Simulation summary

Within r2SCAN+rVV10, Rh2UO6 in P-31m, No. 162 is found to have a formation energy of -1.87 eV per atom.